4H-silicon carbide, pair made of a F substitutional on C and a vanadium substitutional on Si, 4H polytype, charge 0, spin 1, on the hexagonal site of Si and the quasi-cubic site of C, about Cs symmetry, nucleus: Si with 4 C at 1.85 to 1.91 Å, 3.09 Å from the atom with the most spin, mean of 2 alike; DD-PBE0 on HSE06 geometries (remark: the isotropic part lacks core polarization); isotropic ²⁹Si hyperfine coupling a -18.8 MHz; axial ²⁹Si hyperfine coupling b (A∥ = a + 2b) -0.98 MHz
amorphous Ga-Zn oxide (Ga:Zn = 1:1), O atom (bonded to 2 Ga and 1 Zn at 1.84 to 1.94 Å), defect-free, quenched sample 8; r2SCAN (remark: such values missed their lab check; a learned potential made the glass); quadrupole coupling C_Q of ¹⁷O 5.47 MHz; field-gradient asymmetry η 0.28